Calculated properties

When MoNaCl6 [R-3] (+3% uniaxial strain along [0001]) is calculated with DFT (PBEsol), the cell volume per atom is 25.1 A^3/atom. When In4Au2Ni [R-3m] (on the lattice of PdAu2In4) is calculated with r2SCAN meta-GGA, the minimum optical phonon frequency ω_min at the Γ point (imaginary modes negative) is 49.32 cm^-1. We ran HSE06 hybrid DFT on Sc2GaAlN4 [P4/mmm] (at 4.5 GPa) and found that its calculated minimum direct band gap is 1.909 eV. We ran HISS on MoTiN [Pmn2_1] and found that its cell volume per atom is 11.6 A^3/atom.